crystal, space group, theory, result
YCu3Al2, No. 65, r2SCAN, magnetic moment per atom 0.0 μ_B/atom
PbAu8O3(SeO3)7, No. 1, HSE06, calculated E_gap 1.1 eV